DFT results

At the CCSD(T)//ωB97X-D3(BJ) level, dissociative ionization of gaseous RuO2Cl2 into RuO2Cl + Cl⁺ + 2 e⁻ by electron impact (remark: not checked against measurements; some of this molecule's thresholds have a large triples correction) shows a thermochemical reaction threshold ΔE(0 K) of 15.20 eV.
At the r²SCAN-D4//ωB97X-D3(BJ) level, the gas-phase DEA reaction AsO2 + e⁻ → AsO⁻ + O (remark: not checked against measurements) shows a thermochemical reaction threshold ΔE(0 K) of 2.45 eV.